Simulation summary

monoclinic HfO2 (space group P21/c), F on O's site next to a vacancy of O, on the O site with 4 Hf neighbours at a mean 2.20 Å and the O site with 3 Hf neighbours at a mean 2.08 Å, net spin 0 μB at charge +1 and 1 μB at charge 0; r²SCAN + one-dimensional multiphonon theory with HSE06 coupling (remark: from an extrapolated curve; near or past the s-wave limit, so it only shows fast capture; such values missed their lab check badly, and real capture can be far faster); direct nonradiative multiphonon electron capture cross section at T = 300 K, initial charge state +1: 9.1e-14 cm²
ScPtGa (space group Pnma, no. 62), r2SCAN-relaxed structure, b < a < c; PBEsol + Boltzmann transport with a constant relaxation time (remark: the same calculation in r2SCAN missed its lab check on Hall coefficients for a constant mean free path; a component's sign depends on the scattering that is assumed; so anisotropic that a polycrystal's value can lie far from the mean); weak-field ordinary Hall coefficient at 295 K with the magnetic field along the a axis: 5.06 ×10⁻¹⁰ m³/C; ordinary Hall coefficient R0 at 295 K in a weak field parallel to b (negative for electron-like carriers): 1.72 ×10⁻¹⁰ m³/C; ordinary weak-field Hall coefficient at 295 K with the field along the c axis (negative for electron-like carriers): 0.887 ×10⁻¹⁰ m³/C; directional mean of the ordinary Hall coefficient for ωcτ ≪ 1 at 295 K (RH < 0 for electrons): 2.56 ×10⁻¹⁰ m³/C
uncovered (111) face of copper, C atom (bonded to 3 H, and to 3 Cu of the surface) of intact adsorbed CH3, adsorbed at an areal density of 1.14/nm²; r²SCAN ΔSCF on r²SCAN+rVV10 geometries; C 1s binding energy (referenced to the Fermi level, calibrated to one measured line): 283.61 eV
W-doped polar orthorhombic (Pca2_1) HfO2 with W on 6.25% of the cation sites and compensating vacancies on 3.12% of the cation sites, zero stress, one Hf29W2O64 special quasirandom structure (SQS); LDA; mean static dielectric constant at fixed strain: 21.9; static dielectric tensor component ε11 at fixed strain, with 1 along the long axis a: 20.2; b-axis static k value at fixed strain: 23.4; clamped static relative permittivity along the polar axis c: 22.0
alpha-Ga2O3 (space group R-3c), As on O's site, charge -1, no free-carrier scattering, 1e20 defects/cm³; HSE06 (partly with r²SCAN force constants) + T-matrix and Boltzmann transport (remark: the same calculation in r2SCAN missed its lab check on dopants that give free carriers; the defect's scattering is probably a little low); mean phonon relaxation rate due to defect scattering at 1.5 THz: 37 ns⁻¹; mean phonon relaxation rate due to defect scattering at 2 THz: 190 ns⁻¹; mean phonon relaxation rate due to defect scattering at 3 THz: 190 ns⁻¹; mean phonon relaxation rate due to defect scattering at 4 THz: 150 ns⁻¹; mean phonon relaxation rate due to defect scattering at 6 THz: 150 ns⁻¹; mean phonon relaxation rate due to defect scattering at 8 THz: 200 ns⁻¹
clean (0001) facet of Ru, reaction Ru(EtCp)2 → C14H17Ru* + H* (by C-H scission; Ru(EtCp)2 = bis(ethylcyclopentadienyl)ruthenium) at a full inhibitor layer of butanal (bound by butanal → C4H7O* + ½ H2; 3.8 per nm²), surface cell area 1.57 nm², p = 10 Pa; transition-state theory on rev-vdW-DF2//r²SCAN+rVV10 (remark: not checked against measurements; the inhibitors move aside, over an unknown barrier; with estimated vibrations); Arrhenius activation energy of the surface reaction starting from the adsorbed state at 250 °C: 1.33 eV; decadic logarithm of the rate coefficient in s⁻¹ for reaction out of the adsorbed state at 250 °C: 0.0; log10 of the reverse rate constant in s⁻¹ at 250 °C: 8.2; log10 of the reactive sticking probability at 250 °C: -12.6
the reaction CCCCC* → CCCC* + C* on Ru/Si-terminated CsCl-type RuSi(110); RPBE//rev-vdW-DF2 (remark: not checked against measurements; the surface itself rearranges); reaction energy E_rxn, non-interacting separate adsorbates: 0.70 eV
Rb2LaNb2O7 (space group Cmcm, no. 63), structure relaxed with r2SCAN, axes chosen so that a > b > c; HSE06; Sharvin conductance per unit area through the (001) plane: 0.199 ×10¹⁵ S/m²; Sharvin conductance per unit area through the (100) plane: 0.00125 ×10¹⁵ S/m²; Sharvin conductance per unit area through the (010) plane: 0.192 ×10¹⁵ S/m²; Sharvin conductance per unit area through the (110) plane: 0.186 ×10¹⁵ S/m²; Sharvin conductance per unit area through the (101) plane: 0.193 ×10¹⁵ S/m²; Sharvin conductance per unit area through the (011) plane: 0.192 ×10¹⁵ S/m²
interstitial H in amorphous In-Ga-Zn oxide (In:Ga:Zn = 5:1:3), 168-atom sample no. 6; r²SCAN + transition-state theory (remark: a learned potential made the glass; not checked against measurements); ratio of proton to deuteron diffusion coefficients at 100 °C: 1.5; ratio of proton to deuteron diffusion coefficients at 200 °C: 1.4; ratio of proton to deuteron diffusion coefficients at 300 °C: 1.3; ratio of proton to deuteron diffusion coefficients at 400 °C: 1.3
gaseous AlH(OSiH3), name: hydrido(siloxo)aluminium; ωB97M-V without VV10//ωB97X-D3(BJ) (remark: not checked against measurements); electronic contribution to the mean static polarizability: 10.1 Å3
LaIr2Ge2 (space group P4/nmm, no. 129), geometry optimized at the r²SCAN level; r²SCAN + SOC + Boltzmann transport with a constant mean free path (remark: not checked against measurements); three-axis average of the transverse orbital MR at a field-mean free path product of 100 T nm: 1.0 %; three-axis average of the transverse orbital MR at a field-mean free path product of 1000 T nm: 31 %; orbital LMR at B × MFP = 100 T nm (mean of three axes): 0.22 %; orbital LMR at B × MFP = 1000 T nm (mean of three axes): 4.9 %
Ba-doped monoclinic Hf0.5Zr0.5O2 (P21/c) with Ba on 3.12% of cation sites and charge-compensating vacancies on 1.56% of O sites, film constrained in plane to the (111) net of the polar phase, biaxially strained by +1%, own lowest-energy orientation, alloy modeled by one Zr16Hf15BaO63 SQS; r²SCAN+rVV10 (remark: not checked against measurements); mean static dielectric constant at fixed strain: 20.0; zero-frequency out-of-plane permittivity, strain-clamped, with long axis roughly 55° and twofold axis roughly 55° from the film normal and the normal in the obtuse monoclinic angle: 21.7; mean electronic dielectric constant: 4.88; smallest principal value of εr^S (static): 17.6; intermediate principal value of the clamped static dielectric tensor: 20.6; highest principal component of the static clamped-strain permittivity: 21.9
ZnInGaO4 (space group R3m, no. 160), Zr_Zn defect, ordered cell, defect charge +2, defect density 1e20 cm⁻³, scattering by free carriers not included; PBEsol (partly with r²SCAN force constants) + T-matrix and Boltzmann transport (remark: the same calculation in r2SCAN missed its lab check on dopants that give free carriers; the defect's scattering is probably a little low; the real, disordered material conducts heat much less well); lattice thermal conductivity perpendicular to the c axis at 300 K: 22.4 W m⁻¹ K⁻¹; phonon thermal conductivity parallel to the c-axis at T = 300 K: 17.0 W m⁻¹ K⁻¹
the reaction CHCH(O)CHC* + O* → CCHCH(C)O* + OH* on Ir(111); rev-vdW-DF2 (remark: a much lower path may exist); breaking C-H bond distance at the TS: 1.32 Å; transition-state H–O distance for the bond being formed: 1.28 Å; TS imaginary mode frequency with a frozen slab (absolute value): 1387 1/cm; net Bader charge of the adsorbate at the transition state: -1.38 e; zero-point energy correction to the forward activation energy: -0.15 eV
H-covered In0.5Ga0.5P(001)-2×2, band of the rock of PH2 bonded to P (one mode per cell) at the reacting site after the step PH3(g) + H* → PH2* + H2(g) (at a surface P atom; with one H on each dimer), lateral cell size 1.3 nm²; PBEsol (remark: not checked against measurements; the product may have lower forms; rough, from few k-points); sum of the two in-plane components of the infrared intensity per cell: 52 km/mol
zinc-blende GaP (space group F-43m), Zn on Ga's site, charge -1, no free-carrier scattering, 1e20 defects/cm³, 300 K, relaxation-time approximation; r²SCAN + T-matrix and Boltzmann transport (remark: this method missed its lab check on dopants that give free carriers; the defect's scattering is probably a little low); phonon frequency f_50 at 50% of the accumulated κph: 2.0 THz; Λph at 50% cumulative κph: 790 nm
wurtzite ZnO co-doped with Na (8.33% of cation sites) and In (8.33% of cation sites), zero external stress, random alloy modelled by one Zn40Na4In4O48 SQS, no domain walls; LDA (remark: the same calculation in r2SCAN+rVV10 missed its lab check; the gap is narrow, which makes responses unsure); piezoelectric tensor component d33: 16.4 pm/V; piezoelectric tensor component d31: -7.8 pm/V; piezoelectric tensor component d15: -15.3 pm/V; thin-film piezoelectric coefficient d33,f along c, substrate-clamped: 7.40 pm/V
Gd-doped wurtzite AlN with Gd on 33.3% of cation sites, (0001) layer under equibiaxial strain of -3%, one Al32Gd16N48 special quasi-random cell, domain-wall-free polarity inversion through the h-BN-like layered structure; HSE06 on r²SCAN+rVV10 geometries (remark: 4f levels left out); computed bandgap (at the transition state): 2.17 eV
the aqueous oxidation of the Si-Ge bond of Si(SiH3)2(OH)-GeH3 (a cluster model of SiGe) by peracetic acid, 3 further explicit waters, etchant at 1 mol/L, multistep oxidation; PBE0-D3(BJ)/SMD//B3LYP-D4 (remark: this method missed its lab check); G(reactant complex) − G(separated reactants) at 25 °C: 15.4 kJ/mol; Gibbs free energy of the first transition state (Si-O bond formation and 2 H transfers) relative to the separated reactants at 25 °C: 76.9 kJ/mol; relative Gibbs energy of the intermediate adduct (25 °C, separated reactants taken as zero): 69.9 kJ/mol; G_rel of TS2 (Ge–O formation, Si–Ge and O–O scission, 25 °C, zero at isolated reactants): 79.8 kJ/mol; ΔG of the product complex vs. separated reactants (25 °C): -416.7 kJ/mol
SiBr2Cl(a) → SiBrCl(a) + Br(a) step on the C49-TiSi2(021) slab terminated by Si (bulk cell with a < c < b); rev-vdW-DF2 (remark: not checked against measurements); reaction energy E_rxn, non-interacting separate adsorbates: -0.74 eV
XeF2 adsorption on Si(100)-2×1 with a single H on each atom of every dimer, coverage 0.85 × 10¹⁴ cm⁻², molecular state; RPBE-D3//r²SCAN+rVV10 (remark: not checked against measurements; at best metastable, as a reacted form is lower in r2SCAN+rVV10); ΔE_ads (negative means binding): -0.21 eV
gaseous (hexafluoroacetylacetonato)(vinyltrimethylsilane)copper (Cu(hfac)(vtms)), C atom (bonded to H and 2 C), gas phase, single molecule; RPBE ΔSCF on r²SCAN+rVV10 geometries (remark: its lab check passed, but lacked some of these elements); C 1s photoelectron peak position on a vacuum-referenced binding-energy scale calibrated with one experimental line: 290.50 eV; C 1s BE shift from C with 4 bonded H neighbors in CH4 vapor: -0.34 eV
CH3CH2CH2CH(a) → CH3CH2CH2C(a) + H(a) on the Al-terminated (001) face of θ-CuAl2; harmonic transition-state theory on optB88-vdW//rev-vdW-DF2 (remark: the same calculation in rev-vdW-DF2 missed its lab check on barriers; the surface itself rearranges); lg(k_fwd/s⁻¹) at 200 °C: 0.6; lg(k_fwd/s⁻¹) at 300 °C: 2.8; lg(k_fwd/s⁻¹) at 400 °C: 4.4; log10(k_rev/s⁻¹) at 300 °C, per site at unit coverages: 4.3
amorphous In-Ga-Zn oxide (In:Ga:Zn = 1:3:2), O atom (of a hydroxyl; neighbours Ga at 1.84 Å (which has 4 O), In at 2.17 Å (6 O); H at 0.997 Å; 1.0 Å from the defect) at interstitial H (charge +1; as a hydroxyl; nearest metals Zn at 2.4 Å, Ga at 2.4 Å, In at 2.7 Å, Zn at 3.1 Å and In at 3.1 Å); r²SCAN (remark: such values missed their lab check; a learned potential made the glass; the sign means little, as η is near 1); ¹⁷O quadrupole coupling constant (C_Q): -4.54 MHz; asymmetry parameter of the nuclear quadrupole interaction: 0.87
fluorite-type LaH2 (space group Fm-3m, no. 225), geometry optimized at the r²SCAN level; HSE06; Fermi velocity averaged over the Fermi surface: 6.75 ×10⁵ m/s
coincidence interface of Cu(111) with O-terminated α-Al2O3(0001), 13:4 surface unit cells, twist angle 13.9°, in-plane strain in Al2O3 of -4.2% and -4.2%; RPBE (remark: not checked against measurements; an idealized interface; the partner is strained, as a thick film wouldn't be; the bare oxygen-rich face may have a lower form; its electronic or magnetic state is unsure); work of separation for cleavage within the Cu, with its interfacial layer left attached: 2.32 J/m²
gaseous RuBr(CO)4, name: bromotetracarbonylruthenium; ωB97X-D3(BJ); Ru–Br distance: 2.494 Å; minimum Ru–C distance between central atom and ligand: 1.904 Å; maximum Ru–C distance (central atom to ligand): 1.967 Å; smallest bromine–ruthenium–carbon angle: 85 degrees; largest ∠Br–Ru–C: 163 degrees; minimum C-Ru-C angle: 93 degrees
α-quartz SiO2(0001) with 9.7 geminal silanols per nm², recoil ejection of O from the surface, O atom 1.51 Å below the topmost atom, with 2 O-Si bonds to the surface, 12.93 eV recoil along the outward surface normal, 1.44 nm² cell, 0 K, single trajectory; r²SCAN molecular dynamics; perpendicular kinetic energy E⊥ of O at 58.15 fs: 0.72 eV; perpendicular kinetic energy E⊥ of O at 74.65 fs: 0.65 eV; perpendicular kinetic energy E⊥ of O at 92.65 fs: 0.65 eV
gas-phase dissociation triaz → (CH3)2CHNNN + iPr, parent molecule: the neutral radical of the 1,3-diisopropyltriazenido ligand; B2GP-PLYP-D3(BJ)//ωB97X-D3(BJ) (remark: not checked against measurements); bond dissociation energy at 0 K: 0.28 eV
beta-NiAl; RPA@PBEsol//rev-vdW-DF2 (remark: not checked against measurements; counts from a ferromagnet, for which the RPA is doubtful); enthalpy of formation: -0.61 eV/atom [lab value: formation enthalpy -118.4 kJ/mol]
coherent epitaxial Pt layer on a one-monolayer-thick WS2 sheet, 2 ML coverage; r²SCAN+rVV10; workfunction: 5.73 eV; shortest adlayer–S(substrate) interatomic distance, first adlayer: 2.27 Å; Bader partial charge per atom in the first layer: 0.07 e; abs(μ_spin) per atom (Hirshfeld, top layer): 0.55 μB; d-band center (εd) of the topmost layer relative to EF: -1.80 eV
third transition state in the aqueous cleavage of the Zn-O bond of Zn(OH)(H2O)2-OZn(OH)(H2O)2 (a cluster model of an oxide of In, Ga, Zn or Sn, such as IGZO or ITO) by H2PO4⁻, 3 further explicit waters, etchant at 1 mol/L, a path on which the metal first binds the new group; at this point: Zn-O breaks; B3LYP-D4/C-PCM; Zn(central)–O(leaving) bond length: 2.761 Å; imaginary-mode frequency νi (magnitude): 90 1/cm